DFT results

A surface Al atom (bonded to 3 O, and to C of the adsorbate; 0.4 Å above the adsorbate-free surface's top heavy atom) beside intact adsorbed ZnEt2 on pristine (0001) facet of α-phase Al2O3 (θ = 0.73 nm⁻²) was studied in HSE06 ΔSCF on r2SCAN+rVV10 geometries (remark: its lab check passed, but had no case like this; its calibration, in a metal, may not carry over; at best metastable, as a reacted form is lower), where its Al 2p3/2 core-level binding energy (CLBE, from the surface's pre-adsorption vacuum level, aligned to one measured peak) equals 78.52 eV.